Q: What does r2SCAN give for Ni₂CuAl₃ (Imma)?
A: The bulk modulus B is 136 GPa.

Q: What does Stillinger-Weber (force field) give for ordered CdS₀.₄Se₀.₄Te₀.₂ (R3m)?
A: The bulk modulus B is 53 GPa.

Q: What does rVV10 give for ordered PdSe₀.₅S₁.₅ (P-3m1)?
A: The bulk modulus B is 61 GPa.

Task: estimate the PBEsol result for SrGeS2 (R-3m).
Answer: bulk modulus B 61 GPa

Q: What does PBEsol give for In₂Ir₂YMg (P-3m1)?
A: The bulk modulus B is 109 GPa.

Q: What does MACE-MPA-0 (machine-learned potential) give for Ir₃Ti₅ (P4/mmm)?
A: The bulk modulus B is 214 GPa.

Task: estimate the PBEsol result for Pt₆W₃CrV₂ (C2/m) (remark: not the ground state).
Answer: bulk modulus B 288 GPa

Q: What does PET-MAD-S 1.6 (machine-learned potential) give for Al₆RhSr (P4/mmm)?
A: The bulk modulus B is 76 GPa.

Q: What does PBEsol give for TiSi₄C₅ (I-4)?
A: The bulk modulus B is 207 GPa.

Task: estimate the HSE06 result for Ti₃WZr₂ (R-3m).
Answer: bulk modulus B 129 GPa

Task: estimate the PBEsol result for tetragonal SiS2 (I-42d).
Answer: bulk modulus B 27 GPa

Q: What does PBEsol give for Al₃RuZr₂ (R-3m)?
A: The bulk modulus B is 145 GPa.

Task: estimate the PBEsol result for RbAuSe2 (P4/mbm).
Answer: bulk modulus B 23 GPa

Q: What does PET-OMAD-S (machine-learned potential) give for AlB₄P₄Sb (I-4)?
A: The bulk modulus B is 130 GPa.

Task: estimate the PET-OMat-S (machine-learned potential) result for RuTiAs (P-62m).
Answer: bulk modulus B 187 GPa

Task: estimate the PET-OMat-S (machine-learned potential) result for Cu₃WNbTa (Pm).
Answer: bulk modulus B 182 GPa

Task: estimate the PBEsol result for ordered Cu₂Al₀.₅Ga₀.₅S₃ (Cm).
Answer: bulk modulus B 91 GPa

Task: estimate the PBEsol result for ordered CdS₀.₄Te₀.₆ (I-4m2).
Answer: bulk modulus B 48 GPa

Q: What does PBEsol give for ZnPdRhHf (I-4m2)?
A: The bulk modulus B is 188 GPa.

Task: estimate the PBEsol result for BaCuGe3 (I4mm).
Answer: bulk modulus B 70 GPa

Q: What does PBEsol give for In₂B₅N₆P (R3m)?
A: The bulk modulus B is 210 GPa.

Q: What does PET-OMat-S (machine-learned potential) give for Al₅P₃BiSb (R3m)?
A: The bulk modulus B is 60 GPa.

Task: estimate the PBEsol result for Zr₃Si₅ (P-62m).
Answer: bulk modulus B 133 GPa

Task: estimate the optPBE-vdW result for ordered W₀.₅Mo₀.₅Ru (Pmmm).
Answer: bulk modulus B 286 GPa

Q: What does LDA give for KGaO₂ (potassium metagallate) (I-42d)?
A: The bulk modulus B is 76 GPa.

Q: What does PBEsol give for LaRhNiZn (R3m)?
A: The bulk modulus B is 73 GPa.

Q: What does PBEsol give for SnOsZr (P-62m)?
A: The bulk modulus B is 165 GPa.

Q: What does rVV10 give for Ge₂Bi₂S₅ (R3m)?
A: The bulk modulus B is 36 GPa.

Q: What does PBEsol give for LuYLi₆Sb₄ (C2/m)?
A: The bulk modulus B is 47 GPa.

Task: estimate the PBEsol result for PtRuW₂ (P4/mmm).
Answer: bulk modulus B 333 GPa

Q: What does PBEsol give for InYAl (P63/mmc)?
A: The bulk modulus B is 74 GPa.

Task: estimate the GFN1-xTB (tight binding) result for AlB₄N₅ (Imm2).
Answer: bulk modulus B 298 GPa